Computed values

Formula & Symmetry & System & Method & Remark & Result \\
\hline
cubic Cu & No. 225 & manganese impurity atom on the (111) facet, Mn dopant occupying a surface Cu lattice site in the middle of the terrace, one dopant per 7.6 Å step length, non-reconstructed (332) vicinal slab, 11.7 Å terraces, close-packed B-step with a triangular microfacet & PBEsol & - & Mn magnetic moment 3.8 μB \\
aqueous half-reaction [Cu(H2NSO3)(H2O)5]⁺ + e⁻ ⇌ [Cu(H2NSO3)(H2O)3] + 2 H2O & - & ligand, in any protonation state: sulfamate & r2SCAN-D4/SMD//B3LYP-D4 with no outer waters and a literature proton hydration energy & the same calculation in ωB97M-V/SMD missed its lab check; the method's mean absolute error on like measurements is 0.26 V & standard potential E° vs. SHE 0.31 V \\
Si0.5Ge0.5(100)-(2×1), with one H on each dimer atom & - & etch step (*Ge)(*GeH)(*Si)SiH + HF(g) + H2O(g) → (*Ge)(*GeH)(*Si)SiF + H2(g) + H2O(g) (HF replacing H, with H2O as the proton's relay), at a site where one Si atom starts bonded to H at 1.49, Si at 2.36, Ge at 2.40, Ge at 2.45 Å, 1.22 nm² cell & transition-state theory on ωB97M-V//r2SCAN+rVV10 with a CCSD(T) cluster correction & r2SCAN+rVV10 missed its lab check on barriers; one random arrangement of the alloy & log10 of the first-order rate constant in s⁻¹ for reaction of the adsorbed reactant at 25 °C -10.3; log10 of the first-order rate constant in s⁻¹ for reaction of the adsorbed reactant at 250 °C -0.8; log10 of the first-order rate constant in s⁻¹ for reaction of the adsorbed reactant at 600 °C 4.2 \\
cubic TiSrO₃ & No. 221 & Na_Ti & DD-RSH-CAM & - & upper limit of the stable charge-state range 1 e; minimum stable charge state -3 e \\
clean amorphous Al₂O₃ surface & - & surface Al atom (bonded to 4 O, and to F of the adsorbate; 2.4 Å below the adsorbate-free surface's top heavy atom) beside intact adsorbed HF, surface concentration Γ = 0.90 nm⁻² & r2SCAN ΔSCF on r2SCAN+rVV10 geometries & its lab check passed, but had no case like this; one small patch, and a learned potential made the glass; at best metastable, as a reacted form is lower & Al 2p3/2 core-level shift with respect to the substrate line 0.58 eV; initial-state term of ΔEB(Al 2p3/2) relative to the substrate line 0.39 eV; core-hole screening contribution to the Al 2p3/2 BE shift relative to the substrate signal 0.19 eV \\
α-quartz SiO₂ & No. 154 & Ge_Si-Mg_Si associate, charge -2, atom: Mg with 4 O at 1.88 to 1.92 Å, part of the defect & r2SCAN ΔSCF & such values missed their lab check, which had only other elements; the frozen core may make Mg's shifts 10 to 20% too large & Mg 2p core-level shift with respect to Mg_Si in the -2 charge state 0.11 eV; initial-state contribution to the Mg 2p core-level shift relative to substitutional Mg on the Si site in charge state -2 0.16 eV; final-state contribution to the Mg 2p core-level shift relative to Mg on the Si site in charge state -2 -0.05 eV \\
Si(100) (2×1) reconstructed surface with every dimer atom capped by one H & - & methoxo(methyl)bis(methylcyclopentadienyl)hafnium adsorbed, cell footprint 1.18 nm² & transition-state theory on r2SCAN+rVV10 & not checked against measurements & log10 of the rate coefficient for molecular desorption in s⁻¹ at 150 °C 11.8 \\
gas-phase reaction HfCl3(NHiPr) → HfCl3 + NHiPr & - & - & PBE0-D3(BJ) & - & initial-state Hf-N bond length for the ligand that is lost 1.968 Å; total Wiberg-Mayer bond order to the dissociating ligand 1.16; relaxed force constant of the bond that breaks 381 N/m; q_Bader(LG), reactant (LG = leaving group) -0.49 e; unrelaxed electronic dissociation energy 455 kJ mol⁻¹ \\
amorphous indium gallium oxide with an atomic In:Ga ratio of 1:1 & - & O atom (neighbours Ga at 1.87 Å (which has 4 O), Ga at 1.88 Å (4 O), Ga at 1.91 Å (3 O); 3.16 Å from the defect) at an O vacancy (charge 0; the missing O was bonded to 2 In and 1 Ga; nearest metals Ga at 1.5 Å, In at 1.7 Å, In at 2.7 Å, Ga at 3.1 Å and Ga at 3.2 Å), broadening = 1 eV, energy calibrated to expt. ZnO peak & r2SCAN with a full core hole & such values missed their lab check; a learned potential made the glass & oxygen K-edge XAS onset (0.25 Mb cross-section threshold) 532.87 eV; center of mass of the O K-edge XAS spectrum between 528 and 548 eV 538.90 eV; O K-edge XAS peak position (1st of 4 peaks) 535.3 eV; O K-edge absorption peak energy (2nd of 4 peaks) 536.5 eV; E_peak (O K-edge absorption, peak 3 of 4) 540.3 eV; energy position of peak 4 of 4 in the O K-edge X-ray absorption near-edge structure 544.5 eV \\
a-InGaZnO₄ (cooling rate 270 K/ps) & - & In atom (bonded to 5 O; to 6 O without the defect; 3.33 Å from the defect) at an O vacancy holding two H (charge +2; as one H on metal and a hydroxyl; the missing O was bonded to 2 In and 2 Zn; nearest metals Zn at 1.7 Å, Zn at 1.9 Å, In at 2.9 Å, In at 3.4 Å and Ga at 3.5 Å) & LAK on r2SCAN geometries & such values missed their lab check, which had only other elements; a learned potential made the glass; includes a lasting rearrangement of the glass & ¹¹⁵In quadrupolar coupling constant C_Q -305 MHz \\
gas-phase dissociation SiHMe(OEt)⁻ → SiMe(OEt)⁻ + H & - & - & ωB97M-V//ωB97X-D3(BJ) & not checked against measurements & D(0 K) 3.28 eV \\
CpH adsorbed on Sc/Si-terminated ScSi(010) (axes c < a < b) & - & - & r2SCAN+rVV10//rev-vdW-DF2 & the same calculation in rev-vdW-DF2 missed its lab check on binding energies & harmonic free energy of adsorption at 10 Pa and 200 °C -0.29 eV; harmonic free energy of adsorption at 10 Pa and 300 °C -0.03 eV; harmonic free energy of adsorption at 10 Pa and 400 °C 0.23 eV \\
1,3-dimethylimidazol-2-ylidene adsorbed on diamond(100)-(2×1), with one H on each dimer atom & - & coverage 0.99 per nm², intact & HSE06-D3//r2SCAN+rVV10 & not checked against measurements & adsorption energy (negative if bound) -0.51 eV \\
antipolar orthorhombic (Pbca) ZrO2 with Sm on 18.8% of the cation sites and compensating vacancies on 4.69% of the O sites & - & stress-free, one quasi-random Zr26Sm6O61 cell & r2SCAN & not checked against measurements; the polar phase is strongly distorted; a more distorted form of the stress-free antipolar phase is lower & energy referenced to the polar Pca21 structure 1.4 meV per formula unit \\
wurtzite polymorph of Zn₀.₆₇Mg₀.₃₃O with S substituting for 2.08 of every 100 anions & - & cell and ions relaxed to zero stress, one Zn₃₂Mg₁₆O₄₇S SQS cell, single ferroelectric domain & r2SCAN & the same calculation in r2SCAN+rVV10 missed its lab check & d33 14.1 pm/V; d31 -6.5 pm/V; d15 -10.5 pm/V; d33,f of a substrate-clamped film along the c axis 7.21 pm/V \\
interstitial-type O defect in an electrode/dielectric/electrode stack of W(110) and amorphous Al₂O₃ & - & distance to the outermost electrode plane 1.5 Å, interface 2, sheet density 8.8×10¹³ cm⁻² & r2SCAN & one site in one model; unstable Bader basins & Bader charge transfer from defect to electrode, in electrons gained by the electrode -1.12; Q_Bader(O) -1.38 e \\
Ti(CH3)2Cp2 adsorbed on Si-terminated C54-TiSi2(111) & - & - & detailed balance with unit sticking on optB88-vdW//rev-vdW-DF2 & the same calculation in rev-vdW-DF2 missed its lab check on binding energies & log10 of the thermal desorption rate constant k_des in s⁻¹ at 200 °C 9.3; log10 of the thermal desorption rate constant k_des in s⁻¹ at 300 °C 10.7; log10 of the thermal desorption rate constant k_des in s⁻¹ at 400 °C 11.6 \\
Hf₀.₅Zr₀.₅O₂ in the monoclinic P21/c phase, V substituting on 12.5% of cation sites and N on 6.25% of anion sites & - & no applied stress, one SQS realization with cell contents Hf₁₄Zr₁₄V₄O₆₀N₄ & r2SCAN+rVV10 & not checked against measurements & mean electronic dielectric constant 5.10 \\
the aqueous conversion of [MoO(O2)3]²⁻ (roughly pentagonal bipyramidal, singlet, ligand bound by 6 O) to [MoO(HO2)(O2)2(OH)]²⁻ (pentagonal bipyramidal, singlet, ligand bound by 5 O, protonated at O) & - & balanced by liquid water; ligand, in any protonation state: peroxide & PBE0-D3(BJ)/SMD//B3LYP-D4 with no outer waters & not checked against measurements & standard-state Gibbs free energy change (25 °C) 27.3 kJ mol⁻¹ \\
tetragonal CuLuAs₂ & No. 129 & r2SCAN-optimized geometry & r2SCAN+SOC & - & average Fermi velocity 11.7 ×10⁵ m/s \\
hydroxylated m-HfO₂(1̄11) surface (OH coverage: 2.3 nm⁻² terminal, 2.3 nm⁻² bridging) & - & band of the skeletal bend at C bonded to C and two O (mixed with the skeletal bend at C bonded to C and three F; the lower in wavenumber of 2 such; one mode per cell) at the reacting site after the step OH* + CF3COOH → O2CCF3* + H2O, cell covering 1.3 square nanometres & r2SCAN+rVV10 & the product may have lower forms & contribution of the assigned motion to the band 67 % \\
dissociation of adsorbed AlH₃ into adsorbed AlH₂ and H on Mo(110) & - & - & rev-vdW-DF2 & this method missed its lab check & activation energy from the adsorbed reactant 0.29 eV; apparent activation energy relative to the gas-phase reactant -2.90 eV \\
elementary step SiBrCl₃* + * → SiCl₃* + Br* on Mo₃Si(110) with Si termination & - & - & RPBE//rev-vdW-DF2 & DFT didn't follow the whole path & apparent activation energy relative to the gas-phase reactant 0.78 eV \\
reaction Ru(acac)2(CO)2* → Ru(CH3C(O)CHC(CH2)O)(acac)(CO)2* + H* on Ru(0001) precovered with 13.2 Al per nm² & - & 1.59 nm² cell, acac: acetylacetonate & optB88-vdW//rev-vdW-DF2 & the same calculation in rev-vdW-DF2 missed its lab check on clean surfaces' barriers; the surface itself rearranges; the search may have missed a lower arrangement of the layer; it binds differently on the clean surface & change in transition-state energy from the clean surface, with both energies relative to the gas 0.46 eV \\